Computed values

Compound  Space group  Case  Functional  Remark  Result
LuZr4  I4/m  -  HSE06  -  elastic tensor component C33 109.0 GPa; elastic tensor component C44 49.68 GPa; ν_VRH 0.312; longitudinal sound speed in the polycrystalline material 4.034 km/s; polycrystalline shear wave velocity 2.108 km/s; Debye temperature derived from elastic moduli 241.9 K
Sr₃Bi₂Se₄Te₂  R3̄m  on the lattice of Sr3Bi2S4Te2  HSE06+D3(BJ)  -  calculated minimum direct band gap 1.062 eV
PdNi₂Sn₄  R3̄m  at 16 GPa  BLYP  -  density of states N(E) averaged over approximately EF ± 0.2 eV 0.302 states/eV per atom
CaNiGa6  P4/mmm  -  HSE06  -  calculated bandgap 0.0 eV
palmierite-type Ba₃Nb₂O₈  -  -2% biaxial strain in the (10-10) plane  LDA  -  calculated minimum direct band gap 4.589 eV
CaYPt₄In₂  P6̄m2  -  PET-OMat-S (machine-learned potential)  -  VRH shear modulus G 32.75 GPa; Young's modulus (Voigt–Reuss–Hill average) 88.09 GPa; elastic tensor component C11 157.2 GPa; elastic tensor component C12 98.14 GPa; elastic tensor component C13 59.04 GPa; elastic tensor component C33 124.2 GPa
CaGeN  P4/nmm  +3% uniaxial strain along [001]  HSE06  without LO-TO splitting  maximum zone-center phonon frequency (no LO-TO splitting) 713 cm-1
PtCuAg₂  P4mm  -  PBEsol  -  incompressibility 161 GPa
Sc₂MnCo₂Sn  P3̄m1  -  PBEsol  -  density of states N(E) averaged over approximately EF ± 0.2 eV 0.896 states/eV per atom; spin polarization ratio near the Fermi energy -28.27 %; VRH shear modulus G 55.78 GPa; Young's modulus (Voigt–Reuss–Hill average) 142.7 GPa; elastic tensor component C11 184.5 GPa; elastic tensor component C12 73.98 GPa
Sr₂PtCu  R3m  -  MACE-MPA-0 (machine-learned potential)  -  V/N 32 A^3/atom
ordered Al₀.₈Ga₀.₂  I4/m  -  MACE-MPA-0 (machine-learned potential)  -  softest optical mode frequency at q = 0 (negative if unstable) 127.5 cm-1
HfPt₂S₅Se  P3m1  -  rVV10  -  incompressibility 46 GPa